Simulation summary

Task: estimate the r²SCAN result for Ag2BaSiS4 (I222).
Answer: electronic contribution to the dielectric constant 5.62, ionic contribution to the dielectric constant 5.50, refr. index 2.37, Δn 0.166, normal-incidence reflectance below the band gap 0.165 and high-frequency polarizability α∞ 26.8 Å³ per formula unit

Task: estimate the r2SCAN+rVV10 result for UCs2O2Se2 (C2/m) (evaluated at temperature T = 600 K).
Answer: cubic anharmonic force as a percentage of the harmonic force at classical thermal displacements 26, percentage of the inverse lifetime of heat-carrying phonons due to four-phonon collisions 22 and off-diagonal contribution to lattice thermal conductivity in percent 13

Q: What does HSE06 + SOC give for n-type carriers in BiLa (Fm-3m)?
A: The Seebeck coefficient α for a doping density of 1e+18/cm³ at 600 K is -18 uV/K, the Seebeck coefficient α for a doping density of 1e+19/cm³ at 600 K is -18 uV/K, the Seebeck coefficient α for a doping density of 1e+20/cm³ at 600 K is -20 uV/K and the Seebeck coefficient α for a doping density of 1e+21/cm³ at 600 K is -23 uV/K.

Task: estimate the r²SCAN result for ceria (CeO2) (Fm-3m).
Answer: one-dimensional root-mean-square displacement of oxygen at 0 K 5.7 pm, one-dimensional root-mean-square displacement of oxygen at 300 K 7.9 pm, one-dimensional root-mean-square displacement of cerium at 0 K 3.0 pm and one-dimensional root-mean-square displacement of cerium at 300 K 5.8 pm

Q: What does r2SCAN + SOC give for LaTe3 (Cmcm) (remark: The undoped crystal's own electrons and holes change the coefficient by 10 μV/K or more up to 10²¹ per cm³ at 300 K, up to 10²¹ at 600 K and up to 10²¹ at 900 K, and the second set's often at heavier doping and lower temperature too. Those values, of which some even have their sign reversed, hang on the overlap, and on giving electrons and holes the same relaxation time. r2SCAN can close a real gap. HSE06 gives these bands no gap)?
A: The c-axis electrical conductivity per relaxation time σ/τ of the undoped material at 300 K is 950 ×10¹⁸ per Ω m s, the c-axis electrical conductivity per relaxation time σ/τ of the undoped material at 600 K is 950 ×10¹⁸ per Ω m s and the c-axis electrical conductivity per relaxation time σ/τ of the undoped material at 900 K is 950 ×10¹⁸ per Ω m s.

Task: estimate the HSE06 + SOC result for p-type conduction in Ba3CoC3N3 (P6_3/m).
Answer: Seebeck coefficient α for a doping density of 1e+18/cm³ at 300 K 682 uV/K, Seebeck coefficient α for a doping density of 1e+19/cm³ at 300 K 484 uV/K, Seebeck coefficient α for a doping density of 1e+20/cm³ at 300 K 286 uV/K and Seebeck coefficient α for a doping density of 1e+21/cm³ at 300 K 94 uV/K

Q: What does HSE give for SmO2H2Cl (Pnma)?
A: The electronic contribution to the dielectric constant is 3.21, the refr. index is 1.79, the Δn is 0.040, the normal-incidence reflectance below the band gap is 0.080 and the high-frequency polarizability α∞ is 7.54 Å³ per formula unit.

Task: estimate the r²SCAN result for ZrO6S (Pnma) (remark: has imaginary modes).
Answer: electronic contribution to the dielectric constant 2.95, refr. index 1.72, Δn 0.093, normal-incidence reflectance below the band gap 0.070, high-frequency polarizability α∞ 10.5 Å³ per formula unit and wavenumber of the highest-lying longitudinal polar phonon 1278 cm⁻¹